Calculated properties

When a lone Ti ad-atom on Ru(10$\bar{1}$0) is calculated with DFT-PBEsol (remark: the same calculation in r2SCAN+rVV10 missed its lab check on barriers), the hopping diffusion barrier in the easiest direction is 0.100 eV and the hopping diffusion barrier in the second easiest direction is 0.960 eV.

We ran DFT-r2SCAN on Ti on Ru's site in amorphous Ru72B28 (mean over sites) (remark: not checked against measurements; a learned potential made the glass; some hops differ from the host atom's; only 1 site gave a value; sites were chosen for an easy hop of the host's atom) and found that its binding energy to a neighbouring Ru vacancy (positive if they attract) is 0.04 eV.